First-principles data

ZnV2O6(201) (C2/m) with a MgS(100) (Fm-3m) overlayer / r2SCAN+rVV10 with HSE06 band edges / valence band offset Ev(MgS) − Ev(ZnV2O6) 2.73 eV / conduction band offset Ec(MgS) − Ec(ZnV2O6) 2.98 eV
Si(111) (Fd-3m)/GaAsO4(0001) (P3121) interface / r2SCAN+rVV10 / work of separation 2.46 J/m^2 / minimum atom–atom distance between film and substrate 1.62 Å / interface dipole potential -0.99 eV
ZrSiSe(001) (P4/nmm)/La2O2Te(102) (I4/mmm) interface / r2SCAN+rVV10 / minimum atom–atom distance between film and substrate 3.21 Å / interface dipole potential 1.23 eV
Fe2B(001) (I4/mcm)/Ba3SiO5(001) (I4/mcm) interface / r2SCAN+rVV10 / minimum atom–atom distance between film and substrate 1.35 Å / interface dipole potential 4.42 eV
Nb on amorphous Al2O3 / r2SCAN meta-GGA (remark: a learned potential made the glass; this method failed a lab check: effective work function on HfO₂) / metal gate effective work function 3.919 eV
TiSb2(110) (I4/mcm)/ScPO4(110) (I41/amd) interface / r2SCAN+rVV10 / minimum atom–atom distance between film and substrate 2.15 Å / interface dipole potential 0.34 eV
1L-Mo0.5W0.5S2/1L-GeI2 / r2SCAN+rVV10 with HSE06 band edges / conduction band offset Ec(Mo0.5W0.5S2) − Ec(GeI2) -0.411 eV
1L-Mo0.5W0.5Te2/1L-MoSe2 / HSE06 with r2SCAN's spin-orbit shift / calculated energy gap of MoSe2 1.795 eV / calculated energy gap of Mo0.5W0.5Te2 1.286 eV